DFT results

| Crystal | System | Theory | Remark | Magnitude of the defect energy difference between the two domains [eV] |
|---|---|---|---|---|
| polar orthorhombic Pca2₁ ZrO2 with an O vacancy at the 180° domain wall on (100) | same tetragonal distortion in both domains, no polar-layer offset, q = 0, defect at nonpolar parent coordinates (0.25, 0.75, 0.25), 3-coordinate O site, 51 Å² of DW per defect | PBEsol on r2SCAN+rVV10 geometries | not checked against measurements | 0.002 |
| Si impurity replacing Hf at the 180° DW on (100) in the polar o-phase (Pca2_1) of HfO2 | tetragonal mode in phase across the wall, in-register polar layers, 0 charge state, defect position (0, 0, 0) in nonpolar parent cell units, one defect every 51 Å² of wall | PBEsol on r2SCAN+rVV10 geometries | not checked against measurements | 0.006 |
| vacancy of O at the head-to-tail 90° domain wall on (011) in polar orthorhombic (Pca21) HfO2 | a twin that exchanges b and c, by the operation (a,c,b), charge 0, defect at (0.25, 0.75, 0.75) of the non-polar parent's cell, 3-fold O site, one defect per 74 Å² of wall | LDA on r2SCAN+rVV10 geometries | not checked against measurements | 0.002 |
| La in place of Al at the 180° domain wall on (11-20) in wurtzite AlN | the armchair inversion boundary, charge 0, one defect per 107 Å² of wall | r2SCAN+rVV10 | not checked against measurements | 0.000 |